Calculated properties

compound & space group & case & method & remark & result \\
\hline
Ti4PtCu & P4/mmm & - & HSE06 & - & calculated energy gap 0.00 eV \\
AsP & P3̄m1, No. 164 & 2 GPa & LDA (VWN) & - & mean density of states in a window of roughly ±0.2 eV centred on E_F 0.174 states/eV per atom; ⟨v_F⟩ 7.889 10⁵ m/s \\
Y₂H₂Te₃Se & Pm, No. 6 & - & rVV10 & - & bulk elastic modulus 23 GPa \\
SnCuNi₂ & I4/mmm, No. 139 & - & PBEsol & - & c13 163.4 GPa; c33 200.5 GPa; c44 91.36 GPa; polarization-averaged intraband plasma energy 6.421 eV; in-plane Drude plasma frequency 5.690 eV; intraband plasma energy for polarisation parallel to the c axis 7.679 eV \\
ZnMgSe₂ & R3m, No. 160 & - & GAM & - & c13 24.47 GPa; c33 84.61 GPa; c44 16.01 GPa; ν (Hill average) 0.301; isotropic aggregate V_P 4.248 km/s; polycrystalline transverse sound velocity 2.268 km/s \\
Ba2TiSnS6 & Fm-3m & - & MACE-MPA-0 (machine-learned potential) & - & volume 24.0 Å³ per atom \\
FeCaO₄ & I4₁/a, No. 88 & - & r2SCAN+rVV10 & - & average electron effective mass 2.52 m0 \\
AlHg₂AgO₄ & I4̄2m, No. 121 & - & PBEsol & without LO-TO splitting & highest Γ-point phonon frequency 679 cm⁻¹ \\
NbNiIrPt & Pmmm & - & PBEsol & - & volume 14.1 Å³ per atom \\
AlGa₃Sb₂Bi₂ & Fmm2, No. 42 & - & MACE-MPA-0 (machine-learned potential) & - & Voigt–Reuss–Hill shear modulus 21.00 GPa; aggregate Young's modulus Y (VRH) 54.93 GPa; highest Γ-point phonon frequency of the simulation cell 270.1 cm⁻¹; enthalpy of mixing ΔH_mix from the P4̄m2 end members Ga₂SbBi and Al₂SbBi -1.520 meV atom⁻¹; ν (Hill average) 0.308; isotropic aggregate V_P 3.565 km/s \\
Ac₄N₂Se₃ & C2/m, No. 12 & - & r²SCAN & - & lowest ω_opt(Γ) (< 0 if imaginary) 55.41 cm⁻¹; one-third of the trace of the high-frequency dielectric tensor 5.949; zero-frequency electronic refractive index (directional average) 2.439 \\
Sn2O3 & R-3 & - & r²SCAN & doubtful: it includes the strain energy of another functional's geometry & formation energy -1.65 eV per atom \\
Ta₃Te₂ & I4/mmm, No. 139 & - & HSE06+D3(BJ) & - & calculated energy gap 0.00 eV \\
Hf2Cu2Si2AsP & P4mm & - & AM05 & - & mean density of states in a window of roughly ±0.2 eV centred on E_F 0.167 states/eV per atom \\
AlPt₂ & I4/mmm, No. 139 & - & r²SCAN & - & volume 14.6 Å³ per atom \\
CdInPSe & R3m & - & PET-OMAD-S (machine-learned potential) & - & bulk elastic modulus 57 GPa \\
HfPt2Ga & P63/mmc & on the lattice of TiPt2Ga & HSEsol & without LO-TO splitting & highest Γ-point phonon frequency 262 cm⁻¹ \\
CrVMoTaC₂ & P4mm, No. 99 & -1% [110] uniaxial strain & MS-PBEl & - & volume 11.4 Å³ per atom \\
KTaN2 & I-42d & - & PBEsol & - & directionally averaged hole effective mass (harmonic mean) 0.951 m0; Voigt–Reuss–Hill shear modulus 28.85 GPa; aggregate Young's modulus Y (VRH) 74.14 GPa; c11 114.3 GPa; c12 24.62 GPa \\
Na5PS & P4/mmm & - & DD-r2SCANH & - & calculated energy gap 1.95 eV \\
AuKRbAs & P2₁/m, No. 11 & -2.25% (010) biaxial strain & SG4 & - & calculated energy gap 0.89 eV \\
SnGe & P63mc & - & GFN1-xTB (tight binding) & - & enthalpy of mixing ΔH_mix with respect to pure P63/mmc germanium and P63/mmc tin -191.6 meV atom⁻¹ \\
InCu₂Mg₃ & P4/mmm, No. 123 & +1.5% (001) biaxial strain & HSE06 & - & mean density of states in a window of roughly ±0.2 eV centred on E_F 0.281 states/eV per atom \\
WMgS₄ & P2/c, No. 13 & -3% (100) biaxial strain & r²SCAN & - & lowest ω_opt(Γ) (< 0 if imaginary) 44.79 cm⁻¹ \\
PtNiCuAl3 & P4mm & - & WC & - & mean density of states in a window of roughly ±0.2 eV centred on E_F 0.302 states/eV per atom \\
W₅Ta₃ & Im3̄m, No. 229 & - & HSE12 & - & mean density of states in a window of roughly ±0.2 eV centred on E_F 0.480 states/eV per atom \\
Pd₂Mn₃ & P4/mmm, No. 123 & - & r²SCAN & not the ground state; doubtful: it relaxed to a cell whose proportions differ from the given one's by over 8%; without LO-TO splitting & highest Γ-point phonon frequency 248 cm⁻¹ \\
AlInNi₂Pt₂Ti₂ & P4̄m2, No. 115 & +1% axial strain along [001] at fixed cross-section & PBEsol & without LO-TO splitting & highest Γ-point phonon frequency 325 cm⁻¹ \\
RhNaSe₂ & R3̄m, No. 166 & - & r²SCAN & doubtful & one-third of the trace of the high-frequency dielectric tensor 11.70; zero-frequency electronic refractive index (directional average) 3.420 \\
RbZnAlBr6 & P312 & - & r²SCAN & - & crystallographic density D_x 3.676 g/cc; mean NN distance 2.629 Å; a-axis lattice constant 6.636 Å; cell parameter along the c axis 7.783 Å; average distance from the Al site to its 6 nearest neighbors 2.515 Å \\
Ba4BiTe2I & I4/mmm & - & WC & doubtful: it includes the strain energy of another functional's geometry & formation energy -1.61 eV per atom \\
CsIBr₂ & R3̄m, No. 166 & - & AM05 & - & average electron effective mass 0.82 m0 \\